DFT-PBEsol predicts that a neutral interstitial Cu atom in rhombohedral BiSc₂LiO₆ in R3 (40-atom cell, from the pure elements) has a defect formation energy of 0.40 eV.
DFT (r2SCAN) predicts that a (101̄1) slab of trigonal U₂PN₂ in P3̄m1 (8.7 Å film) has a work function of 1.88 eV.
DFT (LDA) predicts that a neutral As-site vacancy (site 6 of 8) in rhombohedral Ga₅In₃As₈ in R3m (48-atom cell, from the pure elements) (remark: doubtful: it includes the strain energy of another functional's geometry) has a defect formation energy of 3.26 eV.
hybrid DFT (HSE06) predicts that a (112̄0) slab of trigonal BiCoRbCl₆ in P312 (13.4 Å film) has an ionization energy of 7.44 eV.
WC gives a (112̄0) slab of rhombohedral HgK₄P₂ in R3̄m (8.4 Å film) an ionization energy of 2.07 eV.
DFT-PBEsol predicts that a neutral La-site vacancy (16-fold site) in tetragonal Zn₂Pd₅La₂ in P4/mmm (36-atom cell, from the pure elements) (remark: doubtful) has a defect formation energy of 3.67 eV.
vdW-DF3-opt1 predicts that a (001) slab of orthorhombic bismuth oxysulfide in Pnnm (9.5 Å film) has an electron affinity of 4.42 eV.
DFT (r2SCAN) gives Y substituting for Zr (site 1 of 2) in HfZr3O8 in C222 (1 in 12) a calculated widest gap near the Fermi level of 4.509 eV and a calculated gap between filled and empty levels of 0.000 eV.
DFT-PBEsol gives a (101̄0) slab of hexagonal CmCl₃ in P6₃/m (12.7 Å film) an ionization energy of 7.41 eV.
MACE-MPA-0 (machine-learned potential) predicts that a Fe-for-Pt substitution (next to 3 Pt and 3 Te) in mitrofanovite Pt₃Te₄ (1 in 12) has a substitution energy of 1.42 eV.
DFT (LDA) predicts that a neutral As-site vacancy (site 1 of 4) in monoclinic GaIn₄As₄Sb in Cm (30-atom cell, from the pure elements) (remark: doubtful: it includes the strain energy of another functional's geometry) has a defect formation energy of 2.70 eV.
hybrid DFT (HSE06) predicts that the neutral Mg self-interstitial in tetragonal Ga₄Au₃La₂Mg in P4̄m2 (30-atom cell) has a density of states within about 0.4 eV of the Fermi level of 0.339 states/eV per atom.
HISS gives the (100) surface of Sc2NiIn2Sn4 in Cmmm (4.2 Å film) a calculated band gap of 0.00 eV.
hybrid DFT (HSE06) gives O substituting for C in MgFe3C in R-3m (1 in 7) a net spin moment of the cell of 54.72 μB and a largest spin moment on one atom of 2.747 μB.
hybrid DFT (HSE06) gives a (100) slab of orthorhombic TaZn₂N₃ in Cmc2₁ (14.6 Å film) a surface energy of 1.00 J/m2.
MACE-MPA-0 (machine-learned potential) gives a P-for-O substitution in tetragonal silver metaborate in I4̄2d (1 in 16) a substitution energy of 2.29 eV.
mBEEF gives monoclinic Ir₂Ba₂SO₃ in Pm a calculated band gap of 0.00 eV.
DFT (r2SCAN) predicts that a N-for-O substitution (site 1 of 3) in γ-trititanium pentoxide (1 in 20) has a substitution energy of 2.31 eV.
DFT-PBEsol gives the neutral Nb self-interstitial in orthorhombic Nb₈AsP₇ in Amm2 (32-atom cell) a density of states within about 0.4 eV of the Fermi level of 0.361 states/eV per atom.
DFT (r2SCAN) gives the (110) surface of Mn2CoZn in F-43m (4.0 Å film) a net moment of 2.37 μB/atom.
DFT-PBEsol gives a (112̄0) slab of hexagonal VKSe₂ in P6₃/mmc (5.2 Å film) (remark: doubtful: the cells may differ in a second way, such as a distortion that only some of them made, so their differences needn't come from the stated change) an ionization energy of 3.69 eV.
DFT (r2SCAN) gives a S-for-Si substitution in cubic magnesium silicide in Fm3̄m (1 in 16) (remark: doubtful) a substitution energy of -0.99 eV.
TASK predicts that a (010) slab of monoclinic Ga₃PAs₂ in Cc (17.8 Å film) has an electron affinity of 3.55 eV.
HSEsol predicts that a Sb-for-Te substitution (site 2 of 4) in a sheet of MoTaTe₄ (1 in 24) has a density of states within about 0.4 eV of the Fermi level of 0.276 states/eV per atom.
DFT (r2SCAN) gives a Mn-for-Si substitution (site 2 of 3) in monoclinic Ge₁₃Si₃ in Cm (1 in 12) (remark: doubtful: the moment doesn't fit the electron count, so bands are partly filled on this k-mesh) a net spin moment of the cell of 3.214 μB and a largest spin moment on one atom of 3.716 μB.
r²SCAN-L predicts that a sheet of InGa3Se4 in P2/m (2 layers) has a mean electron mass of 0.17 m_e.
DFT-PBEsol gives a neutral Al-site vacancy (site 3 of 4) in monoclinic Al₄Ga₂As₃Sb₃ in Pm (24-atom cell, from the pure elements) (remark: doubtful) a defect formation energy of 1.81 eV.
r²SCAN+SOC predicts that the (010) surface of CrIr5 in Cmmm (5.7 Å film) has a density of states within about 0.2 eV of the Fermi level of 1.004 states/eV per atom, a largest spin moment on one atom of 2.201 μB and a largest orbital moment on one atom, in size of 0.105 μB.
DFT (LDA) predicts that an Au-for-Cu substitution (site 2 of 2) in triclinic CuSrBa in P1 (1 in 12) (remark: doubtful: it includes the strain energy of another functional's geometry) has a substitution energy of -1.31 eV.
r²SCAN+rVV10 gives the (11-20) surface of Ti2Fe3Sb2 in R3m (8.3 Å film) (remark: doubtful: the gap is so narrow that the bands may be crossed or inverted) a calculated band gap of 0.05 eV.
hybrid DFT (HSE06) predicts that a (010) slab of monoclinic CuHf₂Ge in P2₁/m (5.6 Å film) has a calculated band gap of 0.00 eV.
DFT-PBEsol gives rhombohedral AgIrLa₂ in R3̄m (remark: doubtful) a density of states within about 0.2 eV of the Fermi level of 0.408 states/eV per atom.